DFT results

compound	space group	theory	volume [A^3/atom]
Bi$_3$AsSe$_3$	P2$_1$/m	r2SCAN meta-GGA	30.9